Calculated properties

Crystal  Symmetry  System  Method  Remark  Result  experimental value
Tl2Li2STe3  C2  -  DFT-r2SCAN  -  ΔE_f -0.6 eV/atom  -
TiTaN2  Cmc21  -  BEEF-vdW  -  ΔE_f -1.2 eV/atom  -
SrAuZn3  Fmm2  -  vdW-DF  -  density of electronic states g(E) within roughly 0.4 eV on either side of the Fermi level 0.486 states/eV per atom  -
Al2GaB2As5  R3m  -  PET-OMat-S (machine-learned potential)  -  polycrystalline shear modulus in the Voigt-Reuss-Hill approximation 47.72 GPa; E_Hill 119.2 GPa; C11 139.3 GPa; C12 43.12 GPa; C13 42.17 GPa; C33 182.9 GPa  -
Ta3Sb2  R-3m  -  DFT-r2SCAN  -  lowest Γ-point phonon frequency excluding acoustic modes (imaginary reported as negative) 41.32 cm-1  -
Bi2CdBa2  Cmc21  -  DFT-r2SCAN  -  m_h* (harmonic average over directions) 0.162 m₀; highest phonon frequency at q = 0 for the cell used in the calculation 114.1 cm-1  -
Hg3Se2Te  C222  -  Stillinger-Weber (force field)  -  bulk modulus B_0 48 GPa  -
Al6PtSi2  P-62m  -  DFT-HSE06  -  calculated energy band gap 0.0 eV  -
Cs2Rb2NaAg3S4  Fmm2  -  DFT-PBEsol  -  polycrystalline transverse sound velocity 1.617 km/s; θ_D^el 180.7 K  -
FeO2  P42/mnm  -  DFT-PBEsol  not the ground state; doubtful  density 5.735 g/cm³; average nearest-neighbour interatomic distance 1.830 Å; unit-cell edge length a 4.242 Å; c-axis lattice parameter 2.827 Å; avg. 1NN shell distance (O site) 1.830 Å  -
BiAlSe  P21/m  uniaxial strain ε = +1.2% along [010]  DFT (LDA)  -  calculated E_g (direct) 0.838 eV  -
ZrCo2As2  I4/mmm  -  DFT (LDA)  doubtful: it includes the strain energy of another functional's geometry  ΔE_f -0.5 eV/atom  -
BeO  P63/m  at 1.5 GPa  mBJ  -  calculated E_g (direct) 9.372 eV  BeO (P63mc) at ambient pressure: band gap = 10.5 eV
GaGd3O  Pm-3m  uniaxial strain ε = -3.6% along [001]  DFT-HSE06  not the ground state  mean atomic volume 22 A^3/atom  -
SnZnCu2S2Te2  Fmm2  -  TASK  doubtful: the gap is so narrow that the bands may be crossed or inverted  calculated energy band gap 0.1 eV  -
PdSe5  P2/m  -  PET-OMAD-S (machine-learned potential)  -  mean atomic volume 21 A^3/atom  -